Computed values

With PBEsol, we obtain for a slab model of the (11-20) surface of WMoGe2 (with a thickness of about 10 Å) a workfunction of 4.42 eV. Calculations on the (100) surface of ScZrTiAl (P4/nmm) (10.4 Å film) with MS1 yield a workfunction of 3.47 eV. With HSE06, we obtain for the (001) surface plane of Bi5Se8 (#216) (11.9 Å thick film) a workfunction of 5.41 eV. Calculations on the (110) surface of Hf2RhZn (P4/mmm) (11.6 Å film) with HSE06 yield a workfunction of 4.19 eV.